Calculated properties

compound, case, functional, remark, outward kinetic energy left to the AlF3 once it has escaped (estimated after a recoil of 11.28 eV) [eV]
reconstructed OH-terminated amorphous Al₂O₃ surface with 7.2 HF/nm² added, "recoil ejection of AlF2 from the surface, outward normal kick, whole AlF₂ moiety, anchored by 1 Al-O and 2 Al-F bonds, Al 1.99 Å below the highest atom, 1.11 nm² cell, 0 K", r²SCAN molecular dynamics, "not checked against measurements; may be off, as the trajectory didn't conserve energy well; a learned potential made the glass", 1.32